formula	space group	case	functional	remark	result
Nb5Ti3N8	P2/m	-3% strain along the [010] axis, no transverse cell relaxation	PBEsol	-	average nearest-neighbor distance ⟨dNN⟩ 2.107 Å; smallest first-neighbour distance of niobium 2.145 Å; longest Nb bond length in the first coordination shell 2.209 Å
ordered ZrSe1.5S0.5	-	two-dimensional crystal, both in-plane lattice constants changed by +3%	PBEsol	-	average nearest-neighbor distance ⟨dNN⟩ 2.630 Å; thickness between the outermost atoms 3.096 Å; smallest first-neighbour distance of zirconium 2.565 Å; longest Zr bond length in the first coordination shell 2.714 Å
CoFe	P-3m1	(10-10) plane strained biaxially by -1.5%, remaining dimensions unchanged	PBEsol	doubtful	average nearest-neighbor distance ⟨dNN⟩ 2.371 Å; smallest first-neighbour distance of cobalt 2.398 Å; longest Co bond length in the first coordination shell 2.442 Å
CuAl5	P-3m1	constrained to the TiAl5 lattice	PBEsol	-	average nearest-neighbor distance ⟨dNN⟩ 2.743 Å; average distance from the Cu site to its 12 nearest neighbors 2.743 Å
vanadium nitride	P63mc	(0001) plane strained biaxially by +1.5%, remaining dimensions unchanged	PBE	-	average nearest-neighbor distance ⟨dNN⟩ 1.881 Å; smallest first-neighbour distance of vanadium 1.881 Å; longest V bond length in the first coordination shell 1.958 Å
Ta3Nb4Ru7	P4mm	(001) plane strained biaxially by +2.25%, remaining dimensions unchanged	PBE	-	average nearest-neighbor distance ⟨dNN⟩ 2.747 Å; smallest first-neighbour distance of ruthenium 2.676 Å; longest Ru bond length in the first coordination shell 3.214 Å
HgSbSeS2	-	two-dimensional crystal, both in-plane lattice constants changed by +1.6%	PBEsol	-	average nearest-neighbor distance ⟨dNN⟩ 2.415 Å; thickness between the outermost atoms 5.250 Å; smallest first-neighbour distance of sulfur 2.361 Å; longest S bond length in the first coordination shell 2.718 Å
Au4InP	F-43m	constrained to the Au4InAs lattice	PBEsol	-	average nearest-neighbor distance ⟨dNN⟩ 2.901 Å; average distance from the P site to its 16 nearest neighbors 3.253 Å
ordered InP0.5As0.25Sb0.25	Pm	+1.5% strain along the [001] axis, no transverse cell relaxation	r2SCAN	-	average nearest-neighbor distance ⟨dNN⟩ 2.620 Å; smallest first-neighbour distance of arsenic 2.625 Å; longest As bond length in the first coordination shell 2.725 Å
NaKNiF4	I4mm	+2.4% biaxial strain in the (001) plane, other dimensions held	PBEsol	-	average nearest-neighbor distance ⟨dNN⟩ 2.122 Å; smallest first-neighbour distance of sodium 2.442 Å; longest Na bond length in the first coordination shell 2.872 Å
CdCo2O3	C2/m	(001) plane strained biaxially by +2%, remaining dimensions unchanged	PBE	-	average nearest-neighbor distance ⟨dNN⟩ 2.145 Å; smallest first-neighbour distance of cadmium 2.390 Å; longest Cd bond length in the first coordination shell 2.414 Å
PbO	-	sheet	PBEsol	-	average nearest-neighbor distance ⟨dNN⟩ 2.324 Å; thickness between the outermost atoms 2.390 Å; unit-cell edge length a 3.986 Å; average distance from the Pb site to its 4 nearest neighbors 2.324 Å